[DFT (r2SCAN)] BiTaO4 (Pnc2): C44 = 28.6 GPa, C55 = 15.8 GPa, C66 = 82.5 GPa
[DFT (r2SCAN)] Al10Si2O19 (Pm): C11 = 182 GPa, C12 = 48.9 GPa, C13 = 70.3 GPa, C22 = 371 GPa, C23 = 97.8 GPa, C33 = 142 GPa
[DFT (r2SCAN)] CuCdGaS3 (Cm): C46 = -7.7 GPa
[DFT (r2SCAN)] KTbP4O12 (P21): C11 = 106 GPa, C12 = 20.5 GPa, C13 = 38.4 GPa, C22 = 102 GPa, C23 = 34.5 GPa, C33 = 116 GPa
[DFT (r2SCAN)] Na3Ca3InP4 (P63mc): C11 = 64.6 GPa, C12 = 39.2 GPa, C13 = 19.0 GPa, C33 = 85.7 GPa, C44 = 17.6 GPa
[DFT (r2SCAN)] Sr4LaO(BO3)3 (Cm): C11 = 142 GPa, C12 = 66.1 GPa, C13 = 75.2 GPa, C22 = 136 GPa, C23 = 64.6 GPa, C33 = 138 GPa
[DFT (r2SCAN)] 27H-SiC: C11 = 524 GPa, C12 = 110 GPa, C13 = 51.7 GPa, C33 = 576 GPa, C44 = 174 GPa, C14 = -6.3 GPa
[r²SCAN+rVV10 and r²SCAN] In2Te2S (Imm2): C44 = 15.5 GPa, C55 = 19.4 GPa, C66 = 7.1 GPa
[r²SCAN+rVV10 and r²SCAN] Ag2HgSiTe2Se2 (C2): C44 = 12.4 GPa, C55 = 11.2 GPa, C66 = 17.4 GPa, C15 = -5.7 GPa, C25 = 0.5 GPa, C35 = 5.9 GPa
[DFT (r2SCAN)] AgB3O5 (Pna21): C44 = 55.6 GPa, C55 = 64.7 GPa, C66 = 80.3 GPa
[r²SCAN+rVV10 and r²SCAN] CaHPO4·2H2O (Cc): C11 = 115 GPa, C12 = 32.9 GPa, C13 = 24.0 GPa, C22 = 101 GPa, C23 = 52.4 GPa, C33 = 81.5 GPa
[DFT (r2SCAN)] Li2ZnGeS4 (Pc): C44 = 24.6 GPa, C55 = 23.1 GPa, C66 = 17.9 GPa, C15 = 0.0 GPa, C25 = -0.3 GPa, C35 = 0.8 GPa
[r²SCAN and HSE06] santarosaite (CuB2O4): C11 = 388 GPa, C12 = 100 GPa, C13 = 107 GPa, C33 = 313 GPa, C44 = 112 GPa, C66 = 92.5 GPa
[r²SCAN and HSE06] La3CoSiS7 (P63): C11 = 110 GPa, C12 = 43.6 GPa, C13 = 49.5 GPa, C33 = 103 GPa, C44 = 37.2 GPa
[DFT (r2SCAN)] ZrSnSi2O7 (C2): C46 = 29.9 GPa
[DFT (r2SCAN)] HgBeS2 (Pmn21): C44 = 41.2 GPa, C55 = 43.9 GPa, C66 = 18.5 GPa
[DFT (r2SCAN)] AgCu2PS4 (I-42m): C11 = 106 GPa, C12 = 71.4 GPa, C13 = 66.5 GPa, C33 = 93.4 GPa, C44 = 30.8 GPa, C66 = 40.8 GPa
[r²SCAN+rVV10 and r²SCAN] La3CuSnSe7 (P63): C11 = 97.5 GPa, C12 = 32.0 GPa, C13 = 42.3 GPa, C33 = 69.8 GPa, C44 = 29.2 GPa
[r²SCAN and HSE06] BaCuF4 (Cmc21): C44 = 17.1 GPa, C55 = 33.7 GPa, C66 = 21.7 GPa
[DFT (r2SCAN)] Li2SiO3 (Cmc21): C44 = 76.1 GPa, C55 = 57.5 GPa, C66 = 42.0 GPa
[DFT (r2SCAN)] Li7NbO6 (R3): C15 = 12.2 GPa
[DFT (r2SCAN)] Ba12Cl5F19 (P-62m): C11 = 89.7 GPa, C12 = 45.1 GPa, C13 = 38.1 GPa, C33 = 81.9 GPa, C44 = 20.5 GPa
[DFT (r2SCAN)] SrZn2WN4 (I-42m): C11 = 239 GPa, C12 = 108 GPa, C13 = 99.4 GPa, C33 = 104 GPa, C44 = 60.7 GPa, C66 = 53.6 GPa
[DFT (r2SCAN)] defect chalcopyrite HgGa2S4: C16 = 1.6 GPa